* gas-phase reaction GeMe2(NH2)2 → GeMe2(NH2) + NH2: a collision-limit estimate on CCSD(T)//PBE0-D3(BJ) (remark: not checked against measurements) upper bound on log10(k∞/s⁻¹) at 200 °C -21.9, upper bound on log10(k∞/s⁻¹) at 300 °C -14.9, upper bound on log10(k∞/s⁻¹) at 400 °C -9.9
* gas-phase reaction BiH2(tBu) → BiH2 + tBu: a collision-limit estimate on r2SCAN-D4//PBE0-D3(BJ) (remark: not checked against measurements) upper bound on log10(k∞/s⁻¹) at 200 °C 2.8, upper bound on log10(k∞/s⁻¹) at 300 °C 5.5, upper bound on log10(k∞/s⁻¹) at 400 °C 7.5
* the gas-phase reaction MoCpEt(CO)3 → MoCp(CO)3 + Et: a collision-limit estimate on r2SCAN-D4//PBE0-D3(BJ) (remark: not checked against measurements) upper bound on log10(k∞/s⁻¹) at 200 °C 3.2, upper bound on log10(k∞/s⁻¹) at 300 °C 6.2, upper bound on log10(k∞/s⁻¹) at 400 °C 8.3
* the gas-phase reaction Sr(OMe)2 → Sr(OMe) + OMe: a collision-limit estimate on r2SCAN-D4//PBE0-D3(BJ) (remark: not checked against measurements) upper bound on log10(k∞/s⁻¹) at 200 °C -22.9, upper bound on log10(k∞/s⁻¹) at 300 °C -15.9, upper bound on log10(k∞/s⁻¹) at 400 °C -11.1
* gas-phase reaction Al(NH2)2(NMe2) → Al(NH2)2 + NMe2: a collision-limit estimate on PBE0-D3(BJ) (remark: not checked against measurements) upper bound on log10(k∞/s⁻¹) at 200 °C -20.9, upper bound on log10(k∞/s⁻¹) at 300 °C -13.9, upper bound on log10(k∞/s⁻¹) at 400 °C -9.0
* gas-phase reaction TeMe(NEt2) → TeMe + NEt2: a collision-limit estimate on ωB97M(2)//PBE0-D3(BJ) (remark: not checked against measurements; spin-orbit coupling is treated only roughly) upper bound on log10(k∞/s⁻¹) at 200 °C -0.3, upper bound on log10(k∞/s⁻¹) at 300 °C 3.0, upper bound on log10(k∞/s⁻¹) at 400 °C 5.4
* gas-phase reaction SeMe(SiH3) → SeMe + SiH3: a collision-limit estimate on CCSD(T)//PBE0-D3(BJ) (remark: not checked against measurements) upper bound on log10(k∞/s⁻¹) at 200 °C -16.2, upper bound on log10(k∞/s⁻¹) at 300 °C -10.4, upper bound on log10(k∞/s⁻¹) at 400 °C -6.3
* gas-phase reaction Ti(OMe)3(OEt) → Ti(OMe)3 + OEt: a collision-limit estimate on ωB97M(2)//PBE0-D3(BJ) (remark: not checked against measurements) upper bound on log10(k∞/s⁻¹) at 200 °C -22.0, upper bound on log10(k∞/s⁻¹) at 300 °C -14.4, upper bound on log10(k∞/s⁻¹) at 400 °C -9.0
* gas-phase reaction Sb(NMe2)3 → Sb(NMe2)2 + NMe2: a collision-limit estimate on r2SCAN-D4//PBE0-D3(BJ) (remark: not checked against measurements) upper bound on log10(k∞/s⁻¹) at 200 °C -2.2, upper bound on log10(k∞/s⁻¹) at 300 °C 1.7, upper bound on log10(k∞/s⁻¹) at 400 °C 4.4
* gas-phase reaction Ir(thd)(cod) → Ir(thd) + cod, cod: 1,5-cyclooctadiene, thd: 2,2,6,6-tetramethyl-3,5-heptanedionato: a collision-limit estimate on PBE0-D3(BJ) (remark: not checked against measurements) upper bound on log10(k∞/s⁻¹) at 200 °C -33.4, upper bound on log10(k∞/s⁻¹) at 300 °C -23.9, upper bound on log10(k∞/s⁻¹) at 400 °C -17.2
* the gas-phase reaction InMe2F → InMeF + Me: a collision-limit estimate on r2SCAN-D4//PBE0-D3(BJ) (remark: not checked against measurements) upper bound on log10(k∞/s⁻¹) at 200 °C -7.7, upper bound on log10(k∞/s⁻¹) at 300 °C -3.2, upper bound on log10(k∞/s⁻¹) at 400 °C 0.0
* the gas-phase reaction RhCp(CO)(PF3) → RhCp(PF3) + CO: a collision-limit estimate on ωB97M-V//PBE0-D3(BJ) (remark: not checked against measurements; a ground state's spin is unsure) upper bound on log10(k∞/s⁻¹) at 200 °C -5.9, upper bound on log10(k∞/s⁻¹) at 300 °C -1.7, upper bound on log10(k∞/s⁻¹) at 400 °C 1.2
* gas-phase reaction CF2Cl2 → CFCl2 + F: a collision-limit estimate on CCSD(T)//PBE0-D3(BJ) (remark: not checked against measurements) upper bound on log10(k∞/s⁻¹) at 200 °C -34.3, upper bound on log10(k∞/s⁻¹) at 300 °C -25.2, upper bound on log10(k∞/s⁻¹) at 400 °C -18.8
* gas-phase reaction ZnHCl → ZnCl + H: a collision-limit estimate on ωB97M(2)//PBE0-D3(BJ) (remark: not checked against measurements) upper bound on log10(k∞/s⁻¹) at 200 °C -20.5, upper bound on log10(k∞/s⁻¹) at 300 °C -14.0, upper bound on log10(k∞/s⁻¹) at 400 °C -9.5
* gas-phase reaction W(NtBu)2Cl2 → W(NtBu)2Cl + Cl: a collision-limit estimate on CCSD(T)//PBE0-D3(BJ) (remark: not checked against measurements) upper bound on log10(k∞/s⁻¹) at 200 °C -30.1, upper bound on log10(k∞/s⁻¹) at 300 °C -21.7, upper bound on log10(k∞/s⁻¹) at 400 °C -15.9
* gas-phase reaction NHCl2 → NCl2 + H: a collision-limit estimate on PBE0-D3(BJ) (remark: not checked against measurements) upper bound on log10(k∞/s⁻¹) at 200 °C -18.4, upper bound on log10(k∞/s⁻¹) at 300 °C -12.3, upper bound on log10(k∞/s⁻¹) at 400 °C -8.0
* gas-phase reaction GeH2(NH3) → GeH2 + NH3: a collision-limit estimate on r2SCAN-D4//PBE0-D3(BJ) (remark: not checked against measurements) upper bound on log10(k∞/s⁻¹) at 200 °C 5.2, upper bound on log10(k∞/s⁻¹) at 300 °C 7.2, upper bound on log10(k∞/s⁻¹) at 400 °C 8.6
* the gas-phase reaction ZnEt2(NHMe2) → ZnEt2 + HNMe2: a collision-limit estimate on CCSD(T)//PBE0-D3(BJ) (remark: not checked against measurements) upper bound on log10(k∞/s⁻¹) at 200 °C 13.0
* the gas-phase reaction [SnF2]2 → 2 SnF2: a collision-limit estimate on r2SCAN-D4//PBE0-D3(BJ) (remark: not checked against measurements) upper bound on log10(k∞/s⁻¹) at 200 °C 0.4, upper bound on log10(k∞/s⁻¹) at 300 °C 3.5, upper bound on log10(k∞/s⁻¹) at 400 °C 5.6
* gas-phase reaction BMe2Cl → BMeCl + Me: a collision-limit estimate on ωB97M(2)//PBE0-D3(BJ) (remark: not checked against measurements) upper bound on log10(k∞/s⁻¹) at 200 °C -30.0, upper bound on log10(k∞/s⁻¹) at 300 °C -21.4, upper bound on log10(k∞/s⁻¹) at 400 °C -15.4
* gas-phase reaction SiH3(OH) → SiH3 + OH: a collision-limit estimate on PBE0-D3(BJ) (remark: not checked against measurements) upper bound on log10(k∞/s⁻¹) at 200 °C -36.6, upper bound on log10(k∞/s⁻¹) at 300 °C -27.1, upper bound on log10(k∞/s⁻¹) at 400 °C -20.5
* gas-phase reaction [Zr(NCO)4]2 → 2 Zr(NCO)4: a collision-limit estimate on r2SCAN-D4//PBE0-D3(BJ) (remark: not checked against measurements) upper bound on log10(k∞/s⁻¹) at 200 °C 8.4, upper bound on log10(k∞/s⁻¹) at 300 °C 10.2, upper bound on log10(k∞/s⁻¹) at 400 °C 11.4
* the gas-phase reaction Cr(triaz)3 → Cr(triaz)2 + triaz, triaz: 1,3-diisopropyltriazenido: a collision-limit estimate on PBE0-D3(BJ) (remark: not checked against measurements) upper bound on log10(k∞/s⁻¹) at 200 °C -5.6, upper bound on log10(k∞/s⁻¹) at 300 °C -0.7, upper bound on log10(k∞/s⁻¹) at 400 °C 2.8
* gas-phase reaction Ni(hfac)2 → Ni(hfac) + hfac, hfac: hexafluoroacetylacetonato: a collision-limit estimate on ωB97M(2)//PBE0-D3(BJ) (remark: not checked against measurements; a ground state's spin is unsure) upper bound on log10(k∞/s⁻¹) at 200 °C -17.5, upper bound on log10(k∞/s⁻¹) at 300 °C -10.8, upper bound on log10(k∞/s⁻¹) at 400 °C -6.1
* gas-phase reaction GeCl3(NH2) → GeCl3 + NH2: a collision-limit estimate on PBE0-D3(BJ) (remark: not checked against measurements) upper bound on log10(k∞/s⁻¹) at 200 °C -18.9, upper bound on log10(k∞/s⁻¹) at 300 °C -12.5, upper bound on log10(k∞/s⁻¹) at 400 °C -8.0
* the gas-phase reaction [Sr(acac)2]2 → 2 Sr(acac)2, acac: acetylacetonato: a collision-limit estimate on PBE0-D3(BJ) (remark: not checked against measurements) upper bound on log10(k∞/s⁻¹) at 200 °C 0.5, upper bound on log10(k∞/s⁻¹) at 300 °C 3.7, upper bound on log10(k∞/s⁻¹) at 400 °C 6.0
* gas-phase reaction GaMe → Ga + Me: a collision-limit estimate on PBE0-D3(BJ) (remark: not checked against measurements) upper bound on log10(k∞/s⁻¹) at 200 °C -12.3, upper bound on log10(k∞/s⁻¹) at 300 °C -7.4, upper bound on log10(k∞/s⁻¹) at 400 °C -3.9
* the gas-phase reaction SnH3(OiPr) → SnH2(OiPr) + H: a collision-limit estimate on ωB97M(2)//PBE0-D3(BJ) (remark: not checked against measurements) upper bound on log10(k∞/s⁻¹) at 200 °C -17.5, upper bound on log10(k∞/s⁻¹) at 300 °C -11.5, upper bound on log10(k∞/s⁻¹) at 400 °C -7.3
* gas-phase reaction [Ba(NEtMe)2]2 → 2 Ba(NEtMe)2: a collision-limit estimate on PBE0-D3(BJ) (remark: not checked against measurements) upper bound on log10(k∞/s⁻¹) at 200 °C -1.7, upper bound on log10(k∞/s⁻¹) at 300 °C 2.2, upper bound on log10(k∞/s⁻¹) at 400 °C 4.9
* gas-phase reaction YCp2(OEt) → YCp2 + OEt: a collision-limit estimate on PBE0-D3(BJ) (remark: not checked against measurements) upper bound on log10(k∞/s⁻¹) at 200 °C -30.9, upper bound on log10(k∞/s⁻¹) at 300 °C -22.1, upper bound on log10(k∞/s⁻¹) at 400 °C -15.8
* gas-phase reaction Pb(OMe)4 → Pb(OMe)3 + OMe: a collision-limit estimate on CCSD(T)//PBE0-D3(BJ) (remark: not checked against measurements; the program warned about an electronic state) upper bound on log10(k∞/s⁻¹) at 200 °C -1.8, upper bound on log10(k∞/s⁻¹) at 300 °C 1.9, upper bound on log10(k∞/s⁻¹) at 400 °C 4.4
* gas-phase reaction InCl2(NCO) → InCl2 + NCO: a collision-limit estimate on r2SCAN-D4//PBE0-D3(BJ) (remark: not checked against measurements) upper bound on log10(k∞/s⁻¹) at 200 °C -17.4, upper bound on log10(k∞/s⁻¹) at 300 °C -11.2, upper bound on log10(k∞/s⁻¹) at 400 °C -6.8